Calculated properties

crystal  symmetry  system  theory  remark  result
RbKCaO2  I4mm, #107  -  LDA  -  lowest optical phonon at the zone centre (negative if imaginary) -180.9 cm⁻¹
Ba2ZnH6  P-3m1  +1.2% biaxial strain in the (0001) plane  r2SCAN+D4  without LO-TO splitting  highest zone-center phonon 1226 cm-1
TiPtSi  F-43m  +2% biaxial strain in the (110) plane  LDA  -  energy relative to the unstrained cell 11.74 meV/atom; mean in-plane stress, positive in tension 5.884 GPa
Ti3Cu  I4/mmm, #139  -  HSE06  -  calculated band gap 0.00 eV
Ta4W  I4/m, #87  -  r²SCAN  -  volume 17.6 Å³/atom
CaMgZnAl  F-43m, #216  at 1.5 GPa  r²SCAN  without LO-TO splitting  highest zone-center phonon 270 cm-1
AlHfZn  I4mm, #107  -  HSE06  -  elastic constant C13 76.09 GPa; elastic constant C33 114.5 GPa; elastic constant C44 79.68 GPa; Poisson's ratio (Hill average) 0.293; longitudinal speed of sound in a polycrystal 4.313 km/s; transverse speed of sound in a polycrystal 2.332 km/s
La3Hf2ScGa6  Cmmm  -  vdW-DF2  doubtful: the cell and its end members may not have kept one structure  energy of mixing from LaScGa2 and LaHfGa2 in the P4/mmm structure -0.993 meV/atom
Na2SeO4  I-42m, #121  on the lattice of Na2TeO4  r2SCAN0+SOC  -  calculated smallest direct gap 6.937 eV
Nb2W3Cr4  P-3m1, #164  -  r²SCAN  -  density 12.14 g/cm³; mean distance to the nearest neighbour 2.607 Å; lattice constant a 4.317 Å; lattice constant c 8.015 Å; mean distance from the Cr site to its 8 nearest neighbours 2.639 Å
ZrAuCu  P-6m2  -  r²SCAN  -  density of states within about 0.2 eV of the Fermi level 0.590 states/eV per atom; mean Fermi velocity 4.688 10⁵ m/s; Drude plasma energy (mean over directions) 4.865 eV; Drude plasma energy (in the basal plane) 4.518 eV; Drude plasma energy (along c) 5.494 eV; resistivity times mean free path, ρλ (mean over directions) 11.49 10⁻¹⁶ Ω m²
Cs2AcLaSeS3  Pm  -  PBEsol0  -  calculated smallest direct gap 3.921 eV